## 2H-WSe2 (P63/mmc) with Nb on 12.5% of the W sites (2.0×10²¹ cm⁻³), bulk layered crystal, periodic array of neutral dopants, at the undoped r2SCAN+rVV10 lattice, no spin-orbit coupling
HSE06 on r²SCAN+rVV10 geometries results
remark: not checked against measurements
mean energy of the majority-spin Nb d level in the conduction band (above the valence band edge): 2.87 eV
bottom of the majority-spin Nb d level in the conduction band (above the valence band edge): 2.61 eV
top of the majority-spin Nb d level in the conduction band (above the valence band edge): 3.36 eV
filling of the majority-spin Nb d level in the conduction band: 0.0 %
share on Nb of the majority-spin Nb d level in the conduction band: 32 %

## crystalline InGaZnO4 (R3m) at a substitutional Nb doping level of 1.4×10²¹/cm³ (In-site fraction 11.1%), crystal with separate Ga and Zn layers, neutral dopants in a periodic supercell, undoped r2SCAN lattice parameters, Cs site symmetry, without SOC
HSE06 on r²SCAN geometries results
remark: not checked against measurements; another form is close in energy, and other methods may prefer it
mean energy of the majority-spin Nb d level in the conduction band (above the valence band edge): 4.68 eV
bottom of the majority-spin Nb d level in the conduction band (above the valence band edge): 4.62 eV
top of the majority-spin Nb d level in the conduction band (above the valence band edge): 4.71 eV
filling of the majority-spin Nb d level in the conduction band: 0.0 %
share on Nb of the majority-spin Nb d level in the conduction band: 74 %

## InGaZnO4 (R3m) with Nb on 25% of the In sites (3.1×10²¹ cm⁻³), crystal with Ga and Zn in separate layers, periodic array of neutral dopants, at the undoped r2SCAN lattice, site symmetry 3m, no spin-orbit coupling
r2SCAN results
remark: not checked against measurements; another form is close in energy, and other methods may prefer it; dopant states pin the Fermi level, so the carrier count is an estimate
mean energy of the majority-spin Nb d level in the conduction band (above the valence band edge): 3.10 eV
bottom of the majority-spin Nb d level in the conduction band (above the valence band edge): 2.19 eV
top of the majority-spin Nb d level in the conduction band (above the valence band edge): 3.56 eV
filling of the majority-spin Nb d level in the conduction band: 51 %
share on Nb of the majority-spin Nb d level in the conduction band: 74 %